Calculated properties

Calculations on Mg₂AlSn (P2₁/m, no. 11) with r2SCAN yield an ωp of 4.55 eV, a root mean square (RMS) electron velocity on the Fermi surface of 8.91 ×10⁵ m/s, a product of electrical resistivity ρ and carrier mean free path λ of 22.9 ×10⁻¹⁶ Ω m², a lowest Drude plasma frequency of 3.29 eV, a maximum plasma frequency of 5.28 eV and a ρλ along the most favorable axis of 18.6 ×10⁻¹⁶ Ω m².
With r2SCAN, we obtain for TiPd₁₂Al₃ (P4/mmm, no. 123) a CIELAB lightness L* of 84, an a* value of -2, a CIE b* of 4 and a C*ab of 5.
With HSE06, we obtain for Cs₄Na₂ScGaF₁₂ (R-3m, no. 166) a calculated smallest direct gap of 8.93 eV and a calculated SOC-corrected band gap of 8.91 eV.
Calculations on Ni₅SiBi (P4/mmm, no. 123) with r2SCAN yield an occupation n_6p per Bi atom of 3.6 and an occupied Bi 6p band centre relative to EF of -5.03 eV.
With r2SCAN, we obtain for SrMn₂As₂ (I4/mmm, no. 139) an occupation n_3d per Mn atom of 5.6, a VBM-referenced center of mass of the occupied Mn 3d partial DOS of -3.18 eV, an occupation n_4s per As atom of 1.7, a VBM-referenced center of mass of the occupied As 4s partial DOS of -11.10 eV, an occupation n_4p per As atom of 4.5 and a VBM-referenced center of mass of the occupied As 4p partial DOS of -2.97 eV.
Calculations on Y₂ScIr₄Ga₃ (P-4m2, no. 115) with r2SCAN yield a principal EFG component Vzz at the Y site of 1.19 ×10²¹ V/m², a η of the EFG at Y of 0.39, a principal EFG component Vzz at the Sc site of 1.13 ×10²¹ V/m², a η of the EFG at Sc of 0.00, a modulus of the scandium nuclear quadrupole coupling e²Qq/h of 6.00 MHz and a maximum scandium nuclear quadrupole resonance (NQR) frequency of 1.29 MHz.
With r2SCAN, we obtain for Ti₂PdZn (I4/mmm, no. 139) a principal EFG component Vzz at the Ti site of 1.35 ×10²¹ V/m², a η of the EFG at Ti of 0.00, a modulus of the titanium nuclear quadrupole coupling e²Qq/h of 8.08 MHz, a maximum titanium nuclear quadrupole resonance (NQR) frequency of 1.73 MHz, a principal EFG component Vzz at the Pd site of -7.62 ×10²¹ V/m² and a η of the EFG at Pd of 0.00.
With r2SCAN shifted to the HSE06 gap, we obtain for Ca2PbNpO6 (R3) a direct-transition absorption onset at α = 1 × 10⁴ cm⁻¹ of 3.17 eV, a calculated absorption edge offset above Eg of 0.00 eV, a direct-transition absorption onset at α = 10 × 10⁴ cm⁻¹ of 3.37 eV, a direct optical absorption coefficient α at λ = 589 nm of 0.00 per μm and a maximum theoretical PV efficiency for a 0.5-micrometer-thick absorber (direct absorption only) of 3.0 %.
With r2SCAN, we obtain for Sc8Ni2Rh (C2/m) a stiffness coefficient c11 of 121 GPa, a stiffness coefficient c12 of 59.2 GPa, a stiffness coefficient c13 of 63.6 GPa, a stiffness coefficient c22 of 130 GPa, a stiffness coefficient c23 of 60.3 GPa and a stiffness coefficient c33 of 130 GPa.
Calculations on KNaAg2Se2 (P-3m1) with r2SCAN+rVV10 yield a splitting of the top two valence bands of 0.00 eV.
Calculations on SbBO3 (Cc) with r2SCAN+rVV10 yield a rigidity modulus of 23.5 GPa, a tensile modulus of 57.5 GPa, a Poisson's ratio ν of 0.22, a ρ of 4.38 g/cm^3, a modulus of hydrostatic compression of 26.0 GPa and a universal anisotropy index (5G_V/GR + KV/KR − 6) of 2.4.
Calculations on C10H15ClN4O2S (P-1) with r2SCAN+rVV10 yield a nearest-neighbour bond length d(H–O) of 0.98 angstrom, a nearest-neighbour bond length d(H–N) of 1.03 angstrom, a nearest-neighbour bond length d(C–H) of 1.08 angstrom, a nearest-neighbour bond length d(C–N) of 1.29 angstrom, a nearest-neighbour bond length d(C–O) of 1.33 angstrom and a shortest C–C distance of 1.38 angstrom.
Calculations on Co₂ZnGa₅ (P4₂/m, no. 84) with r2SCAN yield an occupation n_3d per Co atom of 8.0, an occupied Co 3d band centre relative to EF of -2.34 eV, an occupation n_3d per Zn atom of 9.9, an occupied Zn 3d band centre relative to EF of -7.88 eV, an occupation n_4s per Ga atom of 1.2 and an occupied Ga 4s band centre relative to EF of -6.73 eV.
With r2SCAN+U shifted to the HSE06 gap, we obtain for CaFe₂Ti₂(PO₄)₆ (R3, no. 146) a refractive index in the long-wavelength limit of 2.58, an electronic part of the relative permittivity (εel) of 6.63, a refractive index n (λ = 589 nm) of 1.39, a long-wavelength birefringence of 0.082, a Δn(589 nm) of 0.163 and a direct-transition absorption onset at α = 1 × 10⁴ cm⁻¹ of 1.08 eV.
With r2SCAN, we obtain for Ca₂NiCu₃ (P6₃/mmc, no. 194) an occupation n_3d per Ni atom of 9.1, an occupied Ni 3d band centre relative to EF of -1.37 eV, an occupation n_3d per Cu atom of 9.8 and an occupied Cu 3d band centre relative to EF of -3.14 eV.
With r2SCAN, we obtain for Sc₈Cu₂In (C2/m, no. 12) a stiffness coefficient c44 of 45.4 GPa, a stiffness coefficient c55 of 18.6 GPa, a stiffness coefficient c66 of 49.6 GPa, a stiffness coefficient c15 of -12.5 GPa, a stiffness coefficient c25 of -3.8 GPa and a stiffness coefficient c35 of 10.1 GPa.
Calculations on C4H12AlF5N10 (Fdd2) with r2SCAN+rVV10 yield a c-axis hole effective mass of 4.5 m0, an effective hole mass parallel to a of 8.7 m0 and a b-axis hole effective mass of 29 m0.
Calculations on Ag5ZnGa2 (Immm) with r2SCAN yield an electronic density of states at the Fermi level N(EF) of 0.28 per eV per atom.
Calculations on RhPd2Pt (P4/mmm) with r2SCAN yield a formation energy of 0.04 eV atom⁻¹.
With r2SCAN, we obtain for CaRuO₃ (R-3, no. 148) an average spin moment ms per Ru site including the moments it induces of 1.67 μ_B.
Calculations on CaUV2O9 (Pmn21) with r2SCAN yield a mean net atomic charge of Ca from Bader analysis of 1.68 e, a mean net atomic charge of U from Bader analysis of 3.09 e, a mean net atomic charge of V from Bader analysis of 2.28 e and a mean net atomic charge of O from Bader analysis of -1.04 e.
Calculations on cubic Ag₂O with r2SCAN (remark: elastically unstable) yield a stiffness coefficient c11 of 83.6 GPa, a stiffness coefficient c12 of 82.3 GPa and a stiffness coefficient c44 of -0.8 GPa.
Calculations on LaAgIn6 (Cmmm) with r2SCAN yield an ωp of 4.81 eV, a root mean square (RMS) electron velocity on the Fermi surface of 6.90 ×10⁵ m/s, a product of electrical resistivity ρ and carrier mean free path λ of 16.0 ×10⁻¹⁶ Ω m², a lowest Drude plasma frequency of 4.47 eV, a maximum plasma frequency of 5.01 eV and a ρλ along the most favorable axis of 15.3 ×10⁻¹⁶ Ω m².
Calculations on SrN₂ (I4/mmm, no. 139) with r2SCAN yield an electronic density of states at the Fermi level N(EF) of 0.038 per eV per atom.
Calculations on Tl₃Sm₂HoTe₆ (C2/m, no. 12) with HSE06 (remark: 4f levels left out) yield a calculated smallest direct gap of 1.67 eV, a calculated SOC-corrected band gap of 0.81 eV and a calculated min. direct gap (incl. SOC) of 1.45 eV.
With r2SCAN, we obtain for Ba₂Pd₄CuGa₃ (P-4m2, no. 115) an occupation n_5p per Ba atom of 5.9, an occupied Ba 5p band centre relative to EF of -13.39 eV, an occupation n_4d per Pd atom of 9.4, an occupied Pd 4d band centre relative to EF of -3.17 eV, an occupation n_3d per Cu atom of 9.8 and an occupied Cu 3d band centre relative to EF of -2.38 eV.
With r2SCAN+rVV10, we obtain for C10H19NO (P21) a mean net atomic charge of C from Bader analysis of 0.20 e, a mean net atomic charge of H from Bader analysis of 0.03 e, a mean net atomic charge of O from Bader analysis of -1.27 e and a mean net atomic charge of N from Bader analysis of -1.31 e.
With r2SCAN+U, we obtain for NiV₂(NH₃)₂O₆ (Pnma, no. 62) a hole effective density of states (Nv) at room temperature of 7e+20 cm^-3, an E(VB) − E(VB−1) in the spin channel of the valence-band maximum of 0.00 eV and an absolute VBM↑–VBM↓ separation of 0.66 eV.
With r2SCAN, we obtain for CoSc2RhTe2 (Pm) an occupation n_5s per Te atom of 1.7, a VBM-referenced center of mass of the occupied Te 5s partial DOS of -12.87 eV, an occupation n_5p per Te atom of 4.4 and a VBM-referenced center of mass of the occupied Te 5p partial DOS of -4.85 eV.
With r2SCAN, we obtain for Sc₂Ni₃Pt₃ (Pmmm, no. 47) an atomic volume of 14.2 Å3/atom.
With r2SCAN, we obtain for CoGaSn2Te (P4/mmm) a ratio of absorption cross-section to particle volume for a small sphere suspended in water at wavelengths of 400 to 700 nm of 6.3 μm²/μm³ and a ratio of absorption cross-section to particle volume for a small sphere suspended in water at wavelengths of 700 to 1350 nm of 1.5 μm²/μm³.
With r2SCAN, we obtain for CaPt₂Zn₂ (I4/mmm, no. 139) a CIELAB lightness L* of 83, an a* value of 0.00, a CIE b* of 4 and a C*ab of 4.